DFT results

In₂Al₂P₃As (R3m, No. 160), neutral indium vacancy defect (v_In) (next to 4 P), supercell size: 32 atoms
functional: vdW-DF-cx
max. atomic spin moment m_s: 0.557 μ_B

KAu₄Sn₂ (I4/mcm, No. 140), neutral tin vacancy defect (v_Sn), 28 atoms per supercell, pure elements as reference
functional: PBE
E_f: 1.2 eV

GeBi₃SbTe₇ (P3m1, No. 156), neutral tellurium vacancy defect (v_Te) (site 7 of 7), supercell size: 36 atoms
functional: rVV10
average outward relaxation of the first-neighbor shell around the defect: -0.213 angstrom
maximum atomic displacement in the host lattice: 0.221 angstrom

CuPt-ordered InP₀.₅As₀.₅(11-20) (R3m, No. 160), film thickness 8.5 Å
functional: PBEsol
E_vac − E_CBM: 4.0 eV

scandium mononitride (ScN), thin (001)-oriented layer, about 11 Å thick, with yttrium in place of the outermost scandium
functional: LDA
work function φ: 2.8 eV

LaY (P-6m2), (11-20) surface, 10.7 Å film
functional: LDA
density of states within about 0.2 eV of the Fermi energy: 1.609 states/eV per atom

ordered TiSi₀.₅Ge₀.₅ (Pmmm, No. 47), aluminum on the germanium site (Al_Ge), ε_biaxial = -1.2%, strain plane (100) in the ordered-cell basis, doping level 1/8
functional: r2SCAN+D3(BJ)
density of states within about 0.4 eV of the Fermi energy: 0.570 states/eV per atom

cubic tin monophosphide(001), film thickness 11.2 Å
functional: revPBE
work function φ: 4.4 eV